Computed values

aqueous cleavage of the Si-O bond of Si(OH)3-OGe(OH)3 (a cluster model of SiGe's oxide) by two HF, explicit solvation by 3 extra waters, 1 molar etchant in preassociated form, associative channel | PBE0-D3(BJ)/SMD//B3LYP-D4 (remark: this method missed its lab check; a lower path may exist) | Δ‡G at 25 °C (greatest increase from the reactants or any preceding local minimum): 51.9 kJ mol⁻¹ | log10 of the per-bond transition state theory rate in s⁻¹ at 25 °C with 1 M preformed etchant complex: 3.7
amorphous InGaZnO_x (In/Ga/Zn molar ratio 4/1/1), O atom (of those within 4 Å) whose 1s level changes most at an O vacancy (charge +2) | r2SCAN with half a core hole (remark: such values missed their lab check; a learned potential made the glass; some sites include a lasting rearrangement of the glass) | averaged shift in the absorption threshold energy of the O K edge relative to the same atom without the defect, 5 sites bonded to 3 In: -0.23 eV | averaged shift in the absorption threshold energy of the O K edge relative to the same atom without the defect, 6 sites bonded to 4 In: -0.21 eV | site-matched ΔE0 of the O K edge onset relative to the pristine host, averaged over 4 sites bonded to 1 In, 1 Ga and 1 Zn: -0.32 eV | first-moment (centroid) shift ΔE of the O K-edge absorption versus the same atom in the defect-free host, mean for 31 sites: -0.19 eV | minimum signed shift among 31 sites of the O K-edge NEXAFS centroid from that of the same atom in the defect-free cell: -0.76 eV | shift in the center of gravity of the O K-edge absorption spectrum relative to the same atom in the defect-free structure, highest value among 31 sites: 0.80 eV
α-quartz SiO₂, C–Li defect pair (C_Si–Liᵢ), minimum-energy configuration at every charge state | HSE06 (remark: the supercell may bias an open shell's anisotropy; not checked against measurements) | change in defect formation energy at -1.5% volumetric strain under hydrostatic deformation, charge state 0: 2 meV | change in defect formation energy at +1.5% volumetric strain under hydrostatic deformation, charge state 0: -1 meV | change in defect formation energy at -2% biaxial strain in the (001) plane for charge state 0: 51 meV | change in defect formation energy at +2% biaxial strain in the (001) plane for charge state 0: -49 meV | formation energy at -1% strain under [100] uniaxial stress relative to the unstrained crystal, charge state 0, energetically most favourable orientation: -11 meV | formation energy at +1% strain under [100] uniaxial stress relative to the unstrained crystal, charge state 0, energetically most favourable orientation: -53 meV
the reaction Sc(N(CH3)2)* + H* → Sc* + HN(CH3)2* on Sc/Si-terminated ScSi(010) (axes c < a < b) | harmonic transition-state theory on RPBE//rev-vdW-DF2 (remark: the saddle is only one stage's, and another may be higher; DFT didn't follow the whole path) | log10 of the forward reaction rate per site in s⁻¹ at unit coverages and 200 °C: -6.5 | log10 of the forward reaction rate per site in s⁻¹ at unit coverages and 300 °C: -3.1 | log10 of the forward reaction rate per site in s⁻¹ at unit coverages and 400 °C: -0.7 | log10 of the reverse rate coefficient in s⁻¹ per surface site at 300 °C, for unit coverages of the reacting species: 8.1
rutile (TiO₂), Ga–Ga defect pair (Ga_Ti–Ga_Ti), charge -1, spin 1/2, about C2 symmetry, nucleus: O with 3 Ti at 1.94 to 2.00 Å, 2.74 Å from the atom with the most spin, mean of 4 alike | HSE06 (remark: this charge is never the stable one) | PAW-sphere p spin population of the atom: 0.016 electrons
AlAs, Cu dopant on an Al site (Cu_Al), minimum-energy configuration at every charge state | HSE06 (remark: the spin is unsure; not checked against measurements) | Ω_rel at q = 0: -3.1 Å³ | biaxial strain coefficient of the defect formation energy ((001) plane, tensile positive), lowest value over all orientations, charge state 0: -17 meV/% | maximum dE_f/dε over defect orientations for biaxial tensile strain in the (001) plane, charge state 0: 31 meV/% | minimum ∂E_form/∂ε over orientations, uniaxial tension along [110] with lateral relaxation, charge state 0: -42 meV/% | strain derivative of the defect formation energy for uniaxial stress along [110] (tensile strain positive), charge state 0, maximum over defect orientations: 25 meV/%
Ga dangling bond (backed by two As and one O) with Ge in place of the Ga near the interface of Al2O3 on cation-terminated In0.5Ga0.5As(001), in In₀.₅Ga₀.₅As, 0.3 Å from the lower cation-terminated In₀.₅Ga₀.₅As(001)/Al₂O₃ interface (no. 2) | HSE06 (remark: one site in one model; the defect moves or rebonds away from this site) | net spin moment, q = +1: 1 μB | shortest bond length of the Ge atom, to O, charge state +1: 1.799 angstrom | atomic charge of Ge in the intrinsic atomic orbital basis, charge state +1: 0.76 e | maximum Hirshfeld spin moment on a single atom (Ge), charge state +1: 0.29 μB
alpha-Al2O3 (space group R-3c), Zn on Al's site next to interstitial H, in its lowest form at each charge | HSEsol (remark: the supercell may bias an open shell's anisotropy; not checked against measurements) | biaxial strain coefficient of the formation energy ((001) plane, tensile strain positive) in charge state +2, Fermi energy at the valence-band maximum: -132 meV/% | rate of change of the formation energy with uniaxial-stress tensile strain along [100], q = +2, Fermi energy at the valence band edge, lowest value over orientations: -65 meV/% | maximum strain derivative of the defect formation energy over orientations, uniaxial tension along [100], charge state +2, Fermi level at the VBM: -37 meV/%